Calculated properties

formula & symmetry & system & functional & theoretical band gap [eV] \\
\hline
monoclinic ordered PdSe$_{1.5}$S$_{0.5}$ & P2$_{1}$ & -1% [010] uniaxial strain & rev-vdW-DF2 & 0.00 \\
LaFeO3 & P3m1 & - & DFT-HSE06 & 2.45 \\